First-principles data

We ran DFT (r2SCAN) on the (100) surface plane of C15 LuRh2 (Fd-3m) (half a layer of Rh termination above Lu) and found that its E_vac − EF is 3.91 eV.
We ran hybrid DFT (HSE06) on Ca on Al's site next to Zn on Al's site in α-Al2O3 (R-3c) (remark: the host may rearrange around Ca_Al–Zn_Al(+2); shallow levels aren't counted) and found that its highest stable q is 2 e.
When Ba8CuPd3 (R-3m) is calculated with r²SCAN+rVV10, the single-layer thickness (outermost atoms, center to center) is 3.35 Å, the strain ε of the layer when freed from the bulk is 0.2 %, the repeat distance per layer in the bulk is 7.26 Å and the shortest interatomic distance between layers is 4.63 Å.
When Cu interstitial migration in α-quartz silica (1+ charge state) is calculated with DFT (r2SCAN), the migration barrier height along [0 0 1] is 0.07 eV and the upper-bound estimate of the three-dimensional migration energy barrier is 0.67 eV.
We ran DFT (r2SCAN) on the (11-2) surface plane of AlAu4Mg (C2/m) (AlAu4Mg termination above AlAu4Mg) and found that its mean in-plane tensile surface stress is 2.6 N/m.
When a Cr-for-Cu substitution (CrCu) in ordered CuAlSe0.5S1.5 (C2) is calculated with r²SCAN with HSE06 band edges, the luminescence band width at 300 K for capture of an electron by the defect with charge +1 is 0.27 eV.
We ran hybrid DFT (HSE06) on a vacancy on the Sn sublattice (VSn) in ordered MgSn0.5Ge0.5N2 (Pmn21) (remark: further charges may be stable) and found that its E(+/0) - E_VBM is 1.96 eV, its E_CBM - E(+/0) is 0.77 eV, its E(0/2-) - E_VBM is 2.30 eV and its E_CBM - E(0/2-) is 0.43 eV.
When a C-for-P substitution (CP) in Cu4P8Si (I41/a) (Wyckoff site 16f, x = 0.15, y = 0.48, z = 0.1, optimal growth conditions for forming this defect) is calculated with r²SCAN with HSE06 band edges, the ΔEf(q = 0) with the Fermi energy at the VBM is 2.42 eV and the ΔEf(q = -1) with the Fermi energy at the VBM is 2.49 eV.
We ran hybrid DFT (HSE06) on the (001) surface plane of thallium(I) trithiocarbonate (C2/c) (S termination above Tl, from the bulk band edges) and found that its E_vac − E_VBM is 4.94 eV.
We ran hybrid DFT (HSE06) on the (01-120) surface plane of ordered CdTe0.2S0.8 (R3m) (Cd5TeS4 termination above Cd5TeS4, from the bulk band edges) and found that its conduction band minimum below the vacuum level is 4.59 eV.
When Sn vacancy in Ca2TiSnSi2O10 (P-1) is calculated with r²SCAN with HSE06 band edges, the E(4+/3+) - E_VBM is 0.61 eV, the E_CBM - E(4+/3+) is 4.44 eV, the E(3+/2+) - E_VBM is 1.25 eV, the E_CBM - E(3+/2+) is 3.80 eV, the E(2+/+) - E_VBM is 1.40 eV and the E_CBM - E(2+/+) is 3.65 eV.
We ran DFT (r2SCAN) on the (001) surface plane of B2PuRu (Pnma) (Ru termination above Pu) and found that its surface energy σ is 2.39 J/m2.
When the (101) surface of Sr4Cu2Fe3O8Se2 (I4/mmm) (ending in 2 Cu over 2 Se and, on the other side, ending in 2 Sr over 2 O) is calculated with DFT (r2SCAN), the average surface energy is 0.94 J/m2 and the mean direction-averaged surface stress (tensile positive) is 1.2 N/m.
When Ti on Si's site in Ba2TiSi2O8 (P4bm) (in the growth that favours it most) is calculated with r²SCAN with HSE06 band edges (remark: further charges may be stable), the ΔEf(q = +2) with the Fermi energy at the VBM is -0.46 eV, the ΔEf(q = +1) with the Fermi energy at the VBM is -0.13 eV, the ΔEf(q = 0) with the Fermi energy at the VBM is 0.86 eV, the ΔEf(q = -1) with the Fermi energy at the VBM is 6.00 eV and the ΔEf(q = -2) with the Fermi energy at the VBM is 11.87 eV.
We ran r²SCAN with HSE06 band edges on Sc vacancy in Ba2ScSbO6 (Fm-3m) (in the growth that favours it most) (remark: further charges may be stable) and found that its defect formation energy at mid-gap is 0.15 eV.
When the (110) surface plane of quadruple perovskite Cu3LaO12Ru4 (2 O termination above O) is calculated with DFT (r2SCAN), the average surface energy is 1.55 J/m2 and the mean direction-averaged surface stress (tensile positive) is 1.3 N/m.
We ran DFT (r2SCAN) on the (010) surface plane of Ba2Ca3Mg2 (Cmmm) (Ba termination above Mg) and found that its E_vac − EF is 2.47 eV.
We ran r²SCAN+rVV10 with HSE06 band edges on a vacancy on the Se sublattice (VSe) in ordered Mg0.5Hg0.25Cd0.25Se (I-42m) (at the chemical potential limit most favorable to the defect) (remark: further charges may be stable) and found that its ΔEf(q = +2) with the Fermi energy at the VBM is 0.26 eV and its ΔEf(q = 0) with the Fermi energy at the VBM is 2.07 eV.
We ran DFT (r2SCAN) on the (10-12) surface plane of LaPt2ScSi2 (P-3m1) (Si termination above Pt) and found that its outward displacement of the outermost Si atoms relative to the slab centre is -0.23 Å.
When a random alloy of ZrS1.256O0.744 (P-3m1) is calculated with hybrid DFT (HSE06) (remark: The cell didn't keep the structure that is given, since its atoms lie 0.35 Å (rms) from their sites, so its values are those of a distorted form), the calculated E_gap is 2.36 eV.
We ran r²SCAN with HSE06 band edges on Ga vacancy in Ga2SiS (I-42d) (remark: further charges may be stable) and found that its emission linewidth at 300 K for hole capture by the -2 charge state is 0.36 eV.
When a neutral B vacancy in Co2B (I4/mcm) (B-rich) is calculated with DFT (r2SCAN), the defect formation energy without geometry optimisation is 1.34 eV and the Δμ_tot is 1.2 μ_B.
When the (112) surface plane of InNi2SbZr2 (I-42d) (2 Zr termination above 2 Ni, from the bulk band edges) is calculated with hybrid DFT (HSE06), the conduction band minimum below the vacuum level is 3.05 eV.
When As on Si's site next to P on C's site in 4H-SiC (P63mc) is calculated with DFT (r2SCAN) (remark: As_Si–P_C(+2) can rearrange into a lower defect), the metastable E(2+/+) - E_VBM is 2.09 eV.